Ga4Cu2NiSr(10-10) surface in R-3m, 5.9 Å film
functional: PBEsol
work function: 4.03 eV

CoAu3Al6 in P3m1, (11-20) surface, 8.5 Å film
functional: PBEsol
work function: 4.66 eV

AuMgBa, slab model of the (101) surface, about 12 Å thick (on the ordered crystal's own axes), with Ge for the outermost Au
functional: BEEF-vdW
work function: 3.63 eV

Zn4Cu4Hf(110) surface in I4/mmm, 11.9 Å film
functional: r2SCAN
work function: 4.51 eV

AlCoIr2, slab model of the (11-20) surface, about 8 Å thick, with Ag for the outermost Al
functional: HSE06
remark: doubtful
work function: 4.61 eV

SrRhF6 in R-3m, (11-20) surface, 10.8 Å film
functional: PBEsol
work function: 7.39 eV

Bi2RhCa(100) surface in P4/nmm, 9.0 Å film
functional: PBEsol
work function: 3.71 eV

Pd2ThGe2, slab model of the (100) surface, about 8 Å thick, with Si for the outermost Ge
functional: r2SCAN
work function: 4.17 eV

Al3CuTi2(10-10) surface in P6_3/mmc, 8.9 Å film
functional: PBEsol
work function: 4.18 eV

YRu4P2 in P42/mnm, (001) surface, 9.4 Å film
functional: vdW-DF2
work function: 4.15 eV

RuPu(110) surface in Pm-3m, 9.4 Å film
functional: PBEsol
remark: doubtful
work function: 3.14 eV

AlZn2La3(110) surface in P4/mmm, 5.2 Å film
functional: optB88-vdW
work function: 3.01 eV

AuCu2Zn, (110) film, about 9 Å thick ({101} on the underlying tetragonal axes)
functional: HSEsol
work function: 4.92 eV

Zn2IrGe, slab model of the (0001) surface, about 8 Å thick (on the ordered crystal's own axes)
functional: r2SCAN
work function: 3.90 eV

Al3Co2Ti3(10-10) surface in P-62m, 11.6 Å film
functional: TM
work function: 4.11 eV

AgTi2Zr3(110) surface in P4/mmm, 8.7 Å film
functional: WC
work function: 3.31 eV